Computed values

Formula & Space group & System & Theory & Mean atomic volume [Å3/atom] \\
\hline
intermetallic Y2Ag & P-62m, #189 & under 2 GPa pressure & r2SCAN & 26.7 \\